Simulation summary

MACE-MPA-0 (machine-learned potential) run on Al₂SSe₂ in Cc, uniaxial [001] strain of -0.5% finished: volume per atom = 25 Å^3/atom
MACE-MPA-0 (machine-learned potential) run on Zn₂InSb₂ in P3̄m1 finished: volume per atom = 26 Å^3/atom